crystal  space group  theory  remark  maximum zone-center phonon frequency (no LO-TO splitting) [cm^-1]
orthorhombic NiTe2  Pnnm, no. 58  BEEF-vdW  without LO-TO splitting  182